Cr3NbS8 (R-3m), (10-17) surface by r²SCAN => surface energy 0.42 J/m²
As1 Cu1 Mg1 (F-43m), (311) face by r²SCAN (remark: perhaps lowered by a distortion) => surface energy 0.96 J/m²
Ca1 O4 Y2 (Pnma), (100) face by r²SCAN => surface energy 1.11 J/m²
cobalt pentlandite (Co9S8), (111) face by r²SCAN => surface energy 1.03 J/m²
In3 Nb1 Rh4 (I4/mmm), (116) face by r²SCAN => surface energy 1.44 J/m²
Al1 H6 La1 (R-3m), (11-20) face by r²SCAN => surface energy 0.52 J/m²
KIrP (Cmce), (100) surface by r²SCAN+rVV10 => surface energy 0.37 J/m²
Fe3 Ir4 (C2/m), (31-1) face by r²SCAN => surface energy 2.27 J/m²
sodium bromide (NaBr) (P6_3/mmc), (0001) face by r²SCAN => surface energy 0.14 J/m²; vs observed: NaBr (Fm-3m): surface energy = 0.178 J/m² ((001) face, extrapolated to 0 K, cleavage or contact angle)
LaCo9Si4 (I4/mcm), (100) surface by r²SCAN => surface energy 2.23 J/m²
As4 Se8 Si1 (F-43m), (210) face by r²SCAN+rVV10 (remark: perhaps lowered by a distortion) => surface energy 0.29 J/m²
Mg3InN (Pm-3m), (211) surface by r²SCAN => surface energy 1.08 J/m²
alpha-GaPO4 (P3121), (01-12) surface by r²SCAN => surface energy 0.74 J/m²
Pb2 Rb2 S3 (I2_13), (321) face by r²SCAN+rVV10 (remark: may be polar) => surface energy 0.37 J/m²
Pd(AsF6)2 (P-1), (01-2) surface by r²SCAN+rVV10 => surface energy 0.26 J/m²
Mg1 O3 Pb1 (R3c), (11-26) face by r²SCAN (remark: may be polar) => surface energy 1.41 J/m²
Ga5 Hf1 Mn2 (I4/mmm), (101) face by r²SCAN => surface energy 1.30 J/m²
Hf15 O32 Si1 (P1), (011) face by r²SCAN+rVV10 => surface energy 1.48 J/m²
Co4 Fe7 Ga1 (P-1), (101) face by r²SCAN => surface energy 2.42 J/m²
Cu6 La2 P5 (I4/mmm), (107) face by r²SCAN => surface energy 0.76 J/m²
Al6 Mo1 Nb1 (P4/mmm), (111) face by r²SCAN => surface energy 1.67 J/m²
Sc2Rh3Au3 (Pmmm), (101) surface by r²SCAN => surface energy 1.85 J/m²
Zn3WN4 (Pmn21), (010) surface by r²SCAN => surface energy 0.98 J/m²
Ti10Ga3Sb3 (P-62m), (0001) surface by r²SCAN => surface energy 1.54 J/m²
Al2 Ca1 Pt3 (P6/mmm), (10-10) face by r²SCAN => surface energy 1.65 J/m²
Br1 Cu6 I5 (Cm), (010) face by r²SCAN+rVV10 => surface energy 0.25 J/m²
B3 Mn5 (I4/mcm), (105) face by r²SCAN => surface energy 2.55 J/m²
Al1 Ga1 In1 Sb3 (Imm2), (010) face by r²SCAN+rVV10 => surface energy 0.65 J/m²
CaCu3Rh4O12 (Im-3), (310) surface by r²SCAN => surface energy 1.56 J/m²
Rb5 Se4 Tl1 (Pmmn), (101) face by r²SCAN+rVV10 => surface energy 0.25 J/m²
Br3 Ca1 Na1 (R-3), (01-12) face by r²SCAN => surface energy 0.22 J/m²
Al2 Au7 Zn1 (I4/mmm), (105) face by r²SCAN => surface energy 0.85 J/m²